Relaxed structures from a DFT study of W on Ga's site in Ga3AlP4 (P-43m)

They can include metastable forms and reference structures, such as a clean host or a free molecule. Learned potentials proposed many of the starting structures, and made any amorphous part.

A periodic cell (Al12Ga35P48W, charge +2, atomic moments summing to 0.8 μB), relaxed in r2SCAN:
96
Lattice="5.4595 10.9189 5.4595 5.4595 5.4595 -10.9189 -5.4595 10.9189 -5.4595" pbc="T T T"
P 1.389 17.764 -14.976
Ga 2.774 16.344 -13.599
P 4.093 12.266 -12.27
P 1.365 15 -12.283
Ga 2.74 13.648 -10.906
Al 0.041 16.367 -10.901
Ga 2.768 19.067 -10.88
P 1.359 12.283 -9.558
P -1.369 15.025 -9.568
P 4.097 15.018 -9.552
P 4.096 20.489 -9.558
P 4.101 9.531 -9.492
P 1.364 17.749 -9.541
W 5.467 8.172 -8.183
Ga 0.007 13.671 -8.188
Ga 5.465 13.667 -8.186
Ga 2.742 16.377 -8.18
Ga 0.003 19.11 -8.171
Ga 5.458 19.096 -8.192
Ga 2.729 21.839 -8.185
Ga 5.459 24.552 -8.19
Ga 2.697 10.969 -8.137
P 4.081 6.841 -6.856
P 6.826 9.548 -6.876
P 1.349 9.562 -6.826
P -1.371 12.288 -6.825
P 4.104 12.303 -6.818
P 1.368 15.024 -6.821
P 6.83 15.022 -6.825
P 4.092 17.752 -6.818
P 1.368 20.478 -6.827
P 6.824 20.486 -6.822
P 4.094 23.205 -6.822
Ga 8.186 13.647 -5.472
Ga -2.687 13.713 -5.504
Ga 2.729 13.662 -5.452
Al 0.013 16.397 -5.461
Al 5.451 16.375 -5.471
Al 10.883 16.373 -5.473
Ga 2.728 19.116 -5.457
Ga 8.152 19.063 -5.5
Al 5.448 21.836 -5.456
Ga 2.693 8.251 -5.417
Al -0.001 10.935 -5.445
Al 5.427 10.935 -5.442
P 1.361 6.818 -4.109
P -1.362 9.549 -4.095
P 4.101 9.56 -4.079
P 1.37 12.291 -4.096
P 6.832 12.277 -4.109
P -1.347 15.021 -4.093
P 4.095 15.024 -4.095
P 9.559 15.005 -4.097
P 1.37 17.754 -4.088
P 6.807 17.752 -4.097
P 4.089 20.481 -4.09
Ga 8.152 16.343 -2.778
Ga -2.687 16.429 -2.776
Ga 2.739 5.475 -2.737
Ga 0.011 8.191 -2.721
Ga 2.73 10.935 -2.72
Ga 5.447 13.642 -2.742
Ga 0.02 13.654 -2.728
Ga 2.732 16.384 -2.727
Ga 0.001 19.119 -2.732
Ga 5.442 19.112 -2.729
Ga 2.721 21.842 -2.732
P 1.361 4.101 -1.383
P 4.093 6.827 -1.363
P 1.371 9.56 -1.367
P -1.342 12.289 -1.36
P 4.101 12.286 -1.36
P 1.372 15.018 -1.368
P 6.825 15.007 -1.375
P -1.353 17.748 -1.357
P 4.097 17.747 -1.363
P 1.365 20.49 -1.349
Al 0.042 5.473 -0.01
Ga 2.739 8.201 -0.004
Al 0.017 10.915 0.013
Al 5.463 10.917 -0.002
Ga 8.187 13.645 -0.003
Ga 2.736 13.654 -0.004
Al 0.013 16.376 -0.005
Al 5.453 16.371 -0.014
Ga 2.73 19.106 -0.002
P 1.363 6.843 1.362
P 4.097 9.561 1.365
P 1.373 12.294 1.361
P 6.824 12.286 1.36
P 4.095 15.019 1.363
P 1.367 17.748 1.36
Ga 2.726 10.917 2.72
Ga 5.462 13.651 2.71
Ga 2.729 16.378 2.722
P 4.1 12.293 4.08

A periodic cell (Al6Ga17P24W, charge +3), relaxed in HSE06 with forces of up to 0.16 eV/Å left:
48
Lattice="-5.4595 -5.4595 5.4595 -5.4595 5.4595 5.4595 -5.4595 0 -10.9189" pbc="T T T"
P -6.785 1.413 -6.874
Ga -8.133 -2.644 -5.514
Al -10.878 0.027 -5.489
Al -5.385 -0.011 -5.438
Ga -8.237 2.814 -5.409
P -12.266 -1.396 -4.059
P -6.795 -1.358 -4.103
P -9.55 1.365 -4.102
P -4.101 1.375 -4.069
P -9.597 -4.04 -4.04
Ga -8.122 0.05 -2.796
W -10.918 -2.702 -2.723
Ga -2.725 -0.018 -2.729
Ga -13.711 0.052 -2.664
Ga -10.915 2.741 -2.733
Ga -5.457 2.725 -2.695
P -9.567 -1.39 -1.394
P -4.085 -1.37 -1.369
P -12.281 1.371 -1.358
P -9.554 4.075 -1.359
P -6.82 1.348 -1.347
Al -10.957 0.029 0.032
Al -5.444 -0.017 -0.01
Al -0.071 -0.012 -0.022
Ga -8.173 2.718 0.01
Ga -8.131 -2.805 0.056
P -6.823 -1.351 1.349
P -9.529 1.342 1.35
P -12.271 -1.361 1.381
P -4.12 1.378 1.379
P -6.828 4.089 1.368
Ga -2.774 -0.046 2.642
Ga -5.456 -2.733 2.694
Ga -8.187 -0.02 2.73
Ga -10.873 2.722 2.714
Ga -5.499 2.723 2.744
Ga -13.598 -0.046 2.82
P -6.812 -4.082 4.071
P -9.552 -1.352 4.109
P -4.105 -1.363 4.084
P -6.841 1.34 4.109
P -12.254 1.381 4.081
P -4.122 4.104 4.103
Ga -8.246 -2.806 5.401
Ga -8.199 2.717 5.446
Al -10.932 -0.015 5.467
P -9.553 1.349 6.805
P -6.82 4.075 6.818

A periodic cell (Al6Ga17P24W, charge +2, net moment 1 μB), relaxed in HSE06 with forces of up to 0.14 eV/Å left:
48
Lattice="-5.4595 -5.4595 5.4595 -5.4595 5.4595 5.4595 -5.4595 0 -10.9189" pbc="T T T"
P -6.809 1.362 -6.873
Ga -8.151 -2.676 -5.498
Al -10.881 0.01 -5.486
Al -5.393 -0.009 -5.453
Ga -8.21 2.79 -5.43
P -12.279 -1.368 -4.051
P -6.798 -1.358 -4.112
P -9.539 1.36 -4.111
P -9.568 -4.089 -4.04
Ga -8.129 0.036 -2.78
W -10.92 -2.72 -2.726
Ga -13.69 0.038 -2.685
Ga -2.719 -0.018 -2.731
Ga -10.903 2.736 -2.736
P -9.549 -1.367 -1.415
P -4.086 -1.374 -1.373
P -12.275 1.37 -1.361
P -6.808 1.361 -1.369
P -9.537 4.076 -1.362
Ga -8.144 -2.789 0.024
Al -10.941 0.013 0.019
Al -5.448 -0.011 -0.019
Al -0.048 -0.009 -0.014
Ga -8.17 2.713 0.004
P -6.823 -1.357 1.342
P -9.542 -4.095 1.375
P -12.256 -1.375 1.377
P -9.535 1.346 1.353
P -4.112 1.364 1.37
P -6.821 4.088 1.361
Ga -5.461 -2.734 2.699
Ga -8.18 -0.016 2.724
Ga -2.754 -0.037 2.67
Ga -10.89 2.722 2.713
Ga -5.481 2.722 2.737
Ga -10.889 -2.734 2.751
Ga -13.608 -0.036 2.777
P -6.811 -4.091 4.075
P -9.534 -1.355 4.111
P -4.1 -1.375 4.081
P -6.828 1.342 4.102
P -12.254 1.36 4.083
P -4.111 4.101 4.1
Ga -8.217 -2.793 5.424
Ga -8.19 2.717 5.445
Al -10.913 -0.01 5.47
P -9.547 1.36 6.816
P -6.818 4.074 6.817

A periodic cell (Al6Ga17P24W, charge +1, net moment 2 μB), relaxed in HSE06:
48
Lattice="-5.4595 -5.4595 5.4595 -5.4595 5.4595 5.4595 -5.4595 0 -10.9189" pbc="T T T"
P -6.829 1.364 -6.827
Ga -8.167 -2.697 -5.479
Al -10.899 0.017 -5.472
Al -5.429 -0.006 -5.451
Ga -8.207 2.763 -5.44
P -9.553 -4.087 -4.086
P -6.81 -1.362 -4.096
P -9.55 1.369 -4.097
P -4.091 1.365 -4.089
Ga -8.16 0.022 -2.756
W -10.922 -2.722 -2.724
Ga -13.672 0.021 -2.704
Ga -2.726 -0.007 -2.729
Ga -10.916 2.734 -2.73
P -9.548 -1.364 -1.365
P -4.087 -1.367 -1.361
P -12.282 1.371 -1.362
P -6.817 1.362 -1.363
P -9.551 4.088 -1.362
Ga -8.164 -2.759 0.019
Al -10.935 0.016 0.013
Al -5.455 -0.007 -0.005
Al -0.026 -0.004 -0.007
Ga -8.185 2.721 0.001
P -12.274 -1.363 1.37
P -6.824 -1.359 1.36
P -9.549 1.359 1.363
P -4.106 1.363 1.366
P -6.826 4.092 1.36
Ga -10.909 -2.731 2.738
Ga -5.461 -2.731 2.72
Ga -8.187 -0.006 2.729
Ga -2.746 -0.02 2.699
Ga -10.903 2.729 2.731
Ga -5.471 2.73 2.728
Ga -13.63 -0.017 2.759
P -6.82 -4.092 4.088
P -9.55 -1.359 4.1
P -4.101 -1.364 4.093
P -12.269 1.364 4.093
P -6.824 1.359 4.095
P -4.106 4.099 4.098
Ga -8.21 -2.759 5.439
Al -10.92 -0.006 5.465
Ga -8.188 2.721 5.457
P -6.827 -1.365 6.824
P -9.554 1.361 6.822
P -6.821 4.086 6.821

A periodic cell (Al6Ga17P24W, charge -3), relaxed in HSE06 with forces of up to 0.23 eV/Å left:
48
Lattice="-5.4595 -5.4595 5.4595 -5.4595 5.4595 5.4595 -5.4595 0 -10.9189" pbc="T T T"
P -6.957 1.298 -6.73
Ga -8.184 -2.746 -5.474
Al -5.484 -0.016 -5.46
Al -10.892 -5.434 -5.446
Al -10.944 -0.03 -5.413
Ga -8.224 2.769 -5.448
P -9.564 -4.028 -4.095
P -6.838 -1.374 -4.086
P -9.578 1.367 -4.083
P -12.189 -1.446 -4.03
W -11.02 -2.921 -2.653
Ga -8.239 -0.03 -2.703
Ga -2.736 0.012 -2.745
Ga -10.933 2.718 -2.726
P -9.637 -1.466 -1.473
P -4.101 -1.366 -1.369
P -12.279 1.336 -1.393
P -6.809 1.379 -1.39
P -9.562 4.106 -1.374
Ga -8.222 -2.695 -0.061
Al -10.885 -0.047 -0.081
Al -5.459 0.025 -0.009
Ga -8.2 2.724 -0.028
P -9.555 -4.103 1.33
P -12.261 -1.364 1.34
P -6.836 -1.354 1.341
P -9.579 1.36 1.342
P -6.824 4.098 1.336
P -1.369 -1.357 1.355
P -4.084 1.356 1.356
Ga -10.902 -2.736 2.705
Ga -5.491 -2.737 2.726
Ga -13.666 0.007 2.664
Ga -8.183 0.038 2.707
Ga -2.771 -0.049 2.738
Ga -10.939 2.714 2.727
Ga -5.453 2.728 2.707
P -6.845 -4.099 4.102
P -9.542 -1.351 4.073
P -4.142 -1.393 4.111
P -12.297 1.345 4.087
P -6.802 1.368 4.082
Al -10.916 0.018 5.437
Ga -8.162 -2.677 5.484
Ga -8.183 2.727 5.451
P -9.571 1.378 6.817
Ga -8.157 -0.038 8.122
P -9.57 -1.347 9.538

A periodic cell (Al6Ga17P24W, charge -1, net moment 2 μB), relaxed in HSE06:
48
Lattice="-5.4595 -5.4595 5.4595 -5.4595 5.4595 5.4595 -5.4595 0 -10.9189" pbc="T T T"
P -6.822 -1.346 -9.546
Ga -8.206 -0.005 -8.162
P -6.883 1.362 -6.753
Al -10.914 -5.445 -5.457
Ga -8.155 -2.73 -5.491
Al -10.915 -0.02 -5.436
Al -5.458 0.004 -5.449
Ga -8.224 2.739 -5.425
P -9.521 -4.058 -4.136
P -12.231 -1.403 -4.067
P -6.818 -1.367 -4.095
P -9.571 1.358 -4.071
W -10.936 -2.831 -2.704
Ga -8.195 -0.014 -2.713
Ga -2.727 0.002 -2.731
Ga -10.918 2.73 -2.728
P -15.015 -1.355 -1.361
P -9.585 -1.399 -1.403
P -4.095 -1.361 -1.359
P -12.263 1.354 -1.389
P -6.812 1.378 -1.375
P -9.552 4.116 -1.372
Ga -8.189 -2.71 -0.017
Al -10.913 -0.022 -0.029
Al -5.46 0.014 0.001
Ga -8.189 2.739 -0.014
P -9.538 -4.092 1.357
P -12.27 -1.368 1.359
P -6.827 -1.355 1.362
P -9.558 1.365 1.35
P -4.092 1.364 1.365
P -6.817 4.1 1.356
Ga -10.901 -2.725 2.721
Ga -5.473 -2.73 2.734
Ga -13.641 0.01 2.697
Ga -8.184 0.019 2.728
Ga -10.917 2.728 2.729
Ga -5.453 2.735 2.731
P -6.836 -4.093 4.102
P -9.545 -1.354 4.091
P -4.109 -1.379 4.102
P -12.277 1.36 4.096
P -6.81 1.368 4.104
Ga -8.181 -2.704 5.473
Al -10.91 0.012 5.457
Ga -8.181 2.738 5.468
P -9.556 1.377 6.831
Ga -8.17 -0.019 8.161

A periodic cell (Al6Ga17P24W, charge -1), relaxed in HSE06 with forces of up to 0.10 eV/Å left:
48
Lattice="-5.4595 -5.4595 5.4595 -5.4595 5.4595 5.4595 -5.4595 0 -10.9189" pbc="T T T"
P -6.824 -1.364 -9.551
Ga -8.189 -0.003 -8.165
P -9.558 -1.367 -6.809
P -6.819 1.383 -6.831
Ga -8.175 -2.741 -5.461
Al -5.47 0.003 -5.467
Ga -8.199 2.719 -5.457
Al -10.907 -5.455 -5.449
P -9.558 -4.075 -4.085
P -12.27 -1.381 -4.074
P -6.812 -1.366 -4.092
P -9.559 1.358 -4.085
W -10.919 -2.737 -2.731
Ga -5.463 -2.729 -2.719
Ga -8.184 -0.004 -2.72
Ga -2.726 0.002 -2.731
Ga -10.916 2.728 -2.729
P -9.57 -1.383 -1.386
P -4.093 -1.36 -1.358
P -12.274 1.36 -1.372
P -6.808 1.375 -1.371
P -9.551 4.097 -1.365
Ga -8.189 -2.718 -0.01
Al -10.903 -0.001 -0.009
Al -5.46 0.004 0.005
Ga -8.188 2.73 -0.006
P -9.544 -4.102 1.356
P -12.276 -1.366 1.353
P -6.823 -1.368 1.369
P -9.555 1.373 1.372
P -4.091 1.355 1.36
P -6.818 4.097 1.359
Ga -10.908 -2.728 2.71
Ga -5.464 -2.727 2.747
Ga -13.646 -0.002 2.706
Ga -8.187 0.003 2.728
Ga -5.449 2.729 2.72
P -6.828 -4.1 4.102
P -9.552 -1.368 4.088
P -12.281 1.356 4.1
P -6.818 1.371 4.086
P -4.104 4.095 4.096
Ga -8.185 -2.717 5.464
Al -10.913 0.004 5.455
Al -5.471 -0.002 5.471
Ga -8.185 2.73 5.464
P -9.564 1.376 6.83
Ga -8.191 -0.002 8.18

A periodic cell (Al6Ga17P24W, charge -2, net moment 3 μB), relaxed in HSE06:
48
Lattice="-5.4595 -5.4595 5.4595 -5.4595 5.4595 5.4595 -5.4595 0 -10.9189" pbc="T T T"
P -6.816 -1.329 -9.542
Ga -8.19 0.029 -8.148
P -9.546 -1.376 -6.811
P -6.847 1.403 -6.8
Ga -8.146 -2.755 -5.484
Al -5.458 0.041 -5.487
Ga -8.217 2.714 -5.454
Al -10.905 -5.412 -5.441
Al -10.917 -0.035 -5.436
P -9.538 -4.028 -4.126
P -6.799 -1.356 -4.123
P -9.561 1.34 -4.078
W -10.916 -2.733 -2.716
Ga -5.453 -2.717 -2.745
Ga -8.175 -0.027 -2.715
Ga -2.723 0.011 -2.74
Ga -10.911 2.723 -2.742
P -9.517 -1.398 -1.355
P -4.089 -1.352 -1.364
P -12.255 1.339 -1.404
P -6.8 1.397 -1.386
P -9.549 4.131 -1.395
Ga -8.153 -2.705 0.005
Al -10.898 -0.029 -0.04
Al -5.453 0.028 -0.003
Ga -8.188 2.759 -0.035
P -12.282 -1.363 1.334
P -9.55 1.383 1.336
P -6.812 4.109 1.348
P -9.534 -4.083 1.35
P -6.796 -1.336 1.382
P -4.089 1.376 1.357
Ga -10.907 -2.703 2.693
Ga -5.457 -2.714 2.746
Ga -13.644 0.041 2.667
Ga -8.178 0.039 2.719
Ga -5.446 2.744 2.726
P -6.831 -4.089 4.09
P -9.562 -1.333 4.058
P -12.269 1.375 4.085
P -6.803 1.379 4.103
Ga -8.202 -2.704 5.436
Al -10.909 0.026 5.442
Ga -8.169 2.754 5.472
P -6.821 -1.417 6.796
P -9.558 1.391 6.823
Ga -8.175 -0.031 8.142
P -9.563 -1.347 9.562

A periodic cell (Al6Ga17P24W, charge -2, net moment 1 μB), relaxed in HSE06 with forces of up to 0.16 eV/Å left:
48
Lattice="-5.4595 -5.4595 5.4595 -5.4595 5.4595 5.4595 -5.4595 0 -10.9189" pbc="T T T"
P -6.813 -1.337 -9.555
Ga -8.195 0.002 -8.161
P -6.844 1.383 -6.806
Ga -8.168 -2.731 -5.477
Al -5.474 0.012 -5.465
Ga -8.192 2.735 -5.46
Al -10.922 -0.013 -5.426
P -9.534 -4.053 -4.115
P -12.232 -1.399 -4.065
P -6.817 -1.358 -4.098
P -9.554 1.372 -4.085
W -10.925 -2.788 -2.728
Ga -5.457 -2.72 -2.736
Ga -8.199 -0.014 -2.716
Ga -2.721 0.022 -2.74
Ga -10.91 2.735 -2.738
P -9.588 -1.403 -1.424
P -4.088 -1.348 -1.369
P -12.262 1.369 -1.392
P -6.809 1.395 -1.384
P -9.549 4.123 -1.381
Al -10.89 -0.013 -0.053
Ga -8.189 -2.691 -0.033
Al -16.345 0.018 -0.006
Al -5.453 0.032 -0.011
Ga -8.187 2.752 -0.02
P -9.534 -4.084 1.342
P -12.256 -1.358 1.338
P -9.555 1.382 1.349
P -6.818 -1.341 1.354
P -4.085 1.37 1.352
P -6.81 4.111 1.351
Ga -10.898 -2.714 2.707
Ga -5.464 -2.713 2.73
Ga -13.633 0.013 2.681
Ga -8.178 0.036 2.719
Ga -5.441 2.743 2.719
P -6.827 -4.083 4.097
P -4.107 -1.365 4.107
P -9.544 -1.34 4.08
P -12.271 1.368 4.091
P -6.801 1.382 4.09
Ga -8.173 -2.687 5.467
Al -10.905 0.03 5.452
Ga -8.17 2.752 5.458
P -9.549 1.395 6.823
Ga -8.158 -0.01 8.151
P -9.542 -1.352 9.542

A periodic cell (Al6Ga17P24W, net moment 3 μB), relaxed in HSE06:
48
Lattice="-5.4595 -5.4595 5.4595 -5.4595 5.4595 5.4595 -5.4595 0 -10.9189" pbc="T T T"
P -6.814 -1.346 -9.553
P -6.907 1.361 -6.735
Ga -8.138 -2.713 -5.512
Al -10.91 -0.008 -5.456
Al -5.458 0.001 -5.44
Ga -8.24 2.753 -5.403
P -9.496 -4.057 -4.154
P -12.253 -1.386 -4.087
P -6.815 -1.374 -4.091
P -9.575 1.355 -4.07
W -10.94 -2.829 -2.705
Ga -13.642 -0.011 -2.734
Ga -8.181 -0.007 -2.733
Ga -2.728 -0.001 -2.73
Ga -10.917 2.735 -2.728
P -9.565 -1.385 -1.388
P -4.09 -1.363 -1.359
P -12.257 1.353 -1.389
P -6.82 1.37 -1.37
P -9.558 4.114 -1.366
Ga -8.183 -2.731 0.003
Al -10.916 -0.012 -0.011
Al -5.457 0.007 -0.005
Ga -8.191 2.736 -0.01
P -9.549 -4.091 1.367
P -12.276 -1.362 1.368
P -6.823 -1.354 1.359
P -9.554 1.364 1.355
P -4.095 1.368 1.361
P -6.824 4.098 1.357
Ga -10.91 -2.724 2.733
Ga -5.463 -2.731 2.723
Ga -13.639 0.007 2.727
Ga -8.183 0.011 2.728
Ga -2.746 -0.006 2.727
Ga -10.91 2.725 2.734
Ga -5.462 2.733 2.726
P -6.825 -4.093 4.092
P -9.547 -1.352 4.096
P -4.101 -1.372 4.092
P -12.278 1.364 4.099
P -6.814 1.367 4.099
P -4.099 4.097 4.095
Al -5.454 -5.446 5.45
Ga -8.19 -2.73 5.453
Al -10.915 0.005 5.462
Ga -8.179 2.736 5.465
P -9.548 1.366 6.825

A periodic cell (Al6Ga17P24W, net moment 1 μB), relaxed in HSE06 with forces of up to 0.16 eV/Å left:
48
Lattice="-5.4595 -5.4595 5.4595 -5.4595 5.4595 5.4595 -5.4595 0 -10.9189" pbc="T T T"
P -6.82 1.376 -6.832
Ga -8.174 -2.725 -5.469
Al -10.914 0.004 -5.458
Al -5.444 0.002 -5.463
Ga -8.2 2.734 -5.449
P -9.556 -4.083 -4.083
P -12.284 -1.369 -4.078
P -6.815 -1.356 -4.101
P -9.557 1.362 -4.089
W -10.918 -2.729 -2.731
Ga -5.459 -2.729 -2.731
Ga -8.168 0.015 -2.73
Ga -2.725 -0.004 -2.73
Ga -10.916 2.734 -2.729
P -9.557 -1.37 -1.38
P -4.094 -1.365 -1.365
P -12.276 1.364 -1.37
P -6.803 1.375 -1.366
P -9.547 4.09 -1.36
Ga -8.178 -2.734 0
Al -10.923 0.005 0.001
Al -5.456 -0.001 0.002
Al -0.012 0.002 0.006
Ga -8.182 2.725 0
P -9.543 -4.098 1.361
P -12.273 -1.368 1.362
P -6.824 -1.366 1.363
P -9.552 1.364 1.366
P -4.094 1.357 1.367
P -6.817 4.093 1.364
Ga -10.903 -2.729 2.722
Ga -5.467 -2.728 2.736
Ga -13.64 -0.012 2.726
Ga -8.188 -0.004 2.728
Ga -2.734 -0.013 2.735
Ga -5.455 2.727 2.73
P -6.827 -4.097 4.097
P -9.55 -1.365 4.096
P -4.101 -1.367 4.102
P -12.279 1.358 4.091
P -6.824 1.362 4.093
P -4.103 4.101 4.104
Ga -8.195 -2.735 5.456
Al -10.918 0 5.457
Ga -8.192 2.725 5.457
P -9.568 1.374 6.824
P -6.827 4.088 6.822
Ga -8.207 0.016 8.191

A periodic cell (Al6Ga17P24W, charge +3), relaxed in DD-RSH-CAM:
48
Lattice="-5.4595 -5.4595 5.4595 -5.4595 5.4595 5.4595 -5.4595 0 -10.9189" pbc="T T T"
P -6.781 1.405 -6.863
Ga -8.132 -2.648 -5.515
Al -10.876 0.031 -5.494
Al -5.381 -0.014 -5.436
Ga -8.238 2.811 -5.408
P -12.259 -1.389 -4.065
P -6.795 -1.353 -4.108
P -9.552 1.358 -4.102
P -9.603 -4.045 -4.049
Ga -8.121 0.049 -2.791
W -10.92 -2.706 -2.723
Ga -2.726 -0.021 -2.73
Ga -10.914 2.741 -2.732
Ga -5.456 2.723 -2.703
P -9.576 -1.383 -1.388
P -4.088 -1.367 -1.363
P -12.279 1.364 -1.359
P -9.553 4.078 -1.356
P -6.816 1.351 -1.345
Al -10.958 0.033 0.037
Al -5.451 -0.019 -0.012
Al -0.075 -0.013 -0.024
Ga -8.177 2.715 0.013
Ga -8.127 -2.799 0.051
P -9.555 -4.086 1.382
P -12.27 -1.356 1.377
P -6.815 -1.352 1.352
P -9.536 1.341 1.356
P -4.124 1.37 1.371
P -6.825 4.091 1.362
Ga -2.772 -0.044 2.644
Ga -5.456 -2.736 2.703
Ga -8.187 -0.023 2.73
Ga -10.879 2.726 2.717
Ga -5.493 2.724 2.74
Ga -13.6 -0.042 2.817
P -6.818 -4.085 4.078
P -9.559 -1.351 4.107
P -4.105 -1.358 4.089
P -6.836 1.34 4.104
P -12.248 1.373 4.088
P -4.125 4.107 4.108
Ga -8.25 -2.8 5.404
Ga -8.197 2.715 5.444
Al -10.926 -0.017 5.47
P -9.558 1.352 6.804
P -6.819 4.077 6.815
Ga -8.254 0.051 8.252

A periodic cell (Al6Ga17P24W, charge +2, net moment 1 μB), relaxed in DD-RSH-CAM:
48
Lattice="-5.4595 -5.4595 5.4595 -5.4595 5.4595 5.4595 -5.4595 0 -10.9189" pbc="T T T"
P -6.788 1.349 -6.868
Ga -8.154 -2.678 -5.498
Al -10.884 0.017 -5.492
Al -5.395 -0.016 -5.445
Ga -8.205 2.782 -5.431
P -12.261 -1.358 -4.057
P -6.797 -1.363 -4.112
P -9.545 1.355 -4.112
P -9.581 -4.104 -4.049
Ga -8.128 0.035 -2.78
W -10.914 -2.72 -2.726
Ga -2.72 -0.016 -2.735
Ga -10.91 2.736 -2.735
P -9.558 -1.354 -1.406
P -4.085 -1.367 -1.369
P -12.276 1.359 -1.356
P -6.807 1.357 -1.361
P -9.543 4.078 -1.359
Ga -8.144 -2.789 0.022
Al -10.937 0.019 0.025
Al -5.447 -0.011 -0.019
Al -0.048 -0.012 -0.021
Ga -8.169 2.717 0.006
P -6.82 -1.353 1.339
P -9.548 -4.094 1.371
P -12.256 -1.366 1.37
P -9.533 1.346 1.354
P -4.111 1.357 1.366
P -6.814 4.09 1.361
Ga -10.898 -2.735 2.748
Ga -5.464 -2.735 2.701
Ga -8.18 -0.017 2.726
Ga -2.752 -0.038 2.674
Ga -10.884 2.724 2.716
Ga -5.472 2.724 2.735
Ga -13.609 -0.034 2.779
P -6.814 -4.093 4.08
P -9.544 -1.353 4.11
P -4.108 -1.371 4.085
P -6.823 1.346 4.096
P -12.247 1.36 4.085
P -4.108 4.101 4.106
Ga -8.218 -2.787 5.427
Ga -8.191 2.715 5.443
Al -10.915 -0.011 5.469
P -9.555 1.358 6.811
P -6.818 4.078 6.81
Ga -8.232 0.035 8.229

A periodic cell (Al6Ga17P24W, charge +1, net moment 2 μB), relaxed in DD-RSH-CAM with forces of up to 0.13 eV/Å left:
48
Lattice="-5.4595 -5.4595 5.4595 -5.4595 5.4595 5.4595 -5.4595 0 -10.9189" pbc="T T T"
P -6.819 1.365 -6.827
Ga -8.17 -2.698 -5.477
Al -10.898 0.016 -5.471
Al -5.428 -0.005 -5.452
Ga -8.204 2.761 -5.443
P -9.564 -4.086 -4.085
P -12.275 -1.366 -4.094
P -6.807 -1.358 -4.1
P -9.551 1.367 -4.101
P -4.094 1.364 -4.091
Ga -8.163 0.018 -2.756
W -10.922 -2.721 -2.723
Ga -13.669 0.017 -2.704
Ga -2.726 -0.006 -2.729
Ga -10.916 2.733 -2.73
P -9.559 -1.365 -1.366
P -4.09 -1.364 -1.359
P -12.281 1.368 -1.359
P -6.816 1.357 -1.361
P -9.554 4.091 -1.36
Ga -8.167 -2.758 0.015
Al -10.936 0.016 0.013
Al -5.455 -0.007 -0.006
Al -0.027 -0.003 -0.005
Ga -8.185 2.721 0
P -12.272 -1.36 1.368
P -6.823 -1.357 1.355
P -9.552 1.355 1.36
P -4.109 1.361 1.364
P -6.824 4.095 1.358
Ga -10.91 -2.731 2.739
Ga -5.461 -2.731 2.718
Ga -8.187 -0.007 2.729
Ga -2.743 -0.017 2.7
Ga -10.903 2.729 2.73
Ga -5.471 2.73 2.729
Ga -13.633 -0.014 2.758
P -6.818 -4.094 4.091
P -9.551 -1.357 4.105
P -4.102 -1.361 4.095
P -12.266 1.361 4.096
P -6.821 1.355 4.099
P -4.109 4.102 4.102
Ga -8.206 -2.758 5.443
Al -10.92 -0.006 5.465
Ga -8.188 2.721 5.457
P -9.555 1.356 6.82
P -6.819 4.089 6.82

A periodic cell (Al6Ga17P24W, charge -3), relaxed in DD-RSH-CAM with forces of up to 0.19 eV/Å left:
48
Lattice="-5.4595 -5.4595 5.4595 -5.4595 5.4595 5.4595 -5.4595 0 -10.9189" pbc="T T T"
P -6.939 1.307 -6.736
Ga -8.188 -2.741 -5.472
Al -5.486 -0.017 -5.46
Ga -8.218 2.771 -5.45
Al -10.893 -5.435 -5.447
Al -10.943 -0.031 -5.411
P -9.57 -4.029 -4.097
P -6.835 -1.373 -4.085
P -9.58 1.369 -4.089
P -4.1 1.353 -4.133
P -12.19 -1.445 -4.032
W -11.014 -2.91 -2.661
Ga -8.245 -0.032 -2.707
Ga -2.737 0.014 -2.746
Ga -10.934 2.72 -2.724
P -9.643 -1.465 -1.469
P -4.102 -1.364 -1.367
P -12.28 1.337 -1.384
P -6.81 1.369 -1.391
P -9.564 4.109 -1.369
Ga -8.223 -2.699 -0.061
Al -10.886 -0.046 -0.079
Al -5.457 0.026 -0.01
Ga -8.199 2.72 -0.029
P -12.257 -1.36 1.34
P -6.834 -1.351 1.335
P -9.581 1.356 1.339
P -6.822 4.101 1.334
P -1.367 -1.354 1.352
P -4.084 1.353 1.355
Ga -10.903 -2.738 2.707
Ga -5.493 -2.739 2.723
Ga -13.67 0.006 2.664
Ga -8.182 0.039 2.707
Ga -2.766 -0.046 2.741
Ga -10.937 2.71 2.729
Ga -5.454 2.726 2.707
P -6.843 -4.101 4.104
P -4.147 -1.389 4.112
P -9.545 -1.347 4.076
P -12.297 1.341 4.089
P -6.798 1.362 4.087
Al -10.916 0.019 5.438
Ga -8.163 -2.679 5.482
Ga -8.183 2.725 5.451
P -9.57 1.372 6.817
Ga -8.155 -0.039 8.127
P -9.573 -1.346 9.541

A periodic cell (Al6Ga17P24W, charge -1, net moment 2 μB), relaxed in DD-RSH-CAM with forces of up to 0.12 eV/Å left:
48
Lattice="-5.4595 -5.4595 5.4595 -5.4595 5.4595 5.4595 -5.4595 0 -10.9189" pbc="T T T"
P -6.819 -1.342 -9.549
Ga -8.202 -0.003 -8.16
P -6.874 1.362 -6.751
Al -10.913 -5.444 -5.457
Ga -8.158 -2.729 -5.49
Al -10.915 -0.02 -5.436
Al -5.458 0.003 -5.448
Ga -8.221 2.741 -5.427
P -9.531 -4.054 -4.136
P -12.22 -1.405 -4.066
P -6.816 -1.364 -4.096
P -9.574 1.356 -4.077
W -10.938 -2.831 -2.701
Ga -8.199 -0.017 -2.715
Ga -2.727 0.002 -2.731
Ga -10.918 2.73 -2.728
P -15.017 -1.351 -1.359
P -9.594 -1.401 -1.405
P -4.098 -1.359 -1.356
P -12.26 1.352 -1.384
P -6.812 1.373 -1.375
P -9.555 4.119 -1.37
Ga -8.193 -2.71 -0.02
Al -10.913 -0.023 -0.029
Al -5.46 0.015 0
Ga -8.19 2.739 -0.016
P -9.56 1.362 1.346
P -9.541 -4.095 1.355
P -12.267 -1.364 1.359
P -6.826 -1.353 1.357
P -4.093 1.361 1.362
P -6.814 4.102 1.353
Ga -10.901 -2.725 2.723
Ga -5.474 -2.731 2.732
Ga -13.645 0.013 2.694
Ga -8.184 0.019 2.728
Ga -10.917 2.726 2.729
Ga -5.453 2.734 2.731
P -6.834 -4.096 4.105
P -9.546 -1.351 4.096
P -4.113 -1.376 4.103
P -12.276 1.356 4.098
P -6.807 1.365 4.107
Ga -8.177 -2.704 5.475
Al -10.91 0.013 5.457
Ga -8.181 2.738 5.469
P -9.556 1.371 6.831
Ga -8.165 -0.022 8.161
